Simulation summary

| compound | space group | functional | VB1–VB2 splitting in the spin channel of the VBM [eV] |
|---|---|---|---|
| AlCr5 | No. 65 | r2SCAN | 0.00 |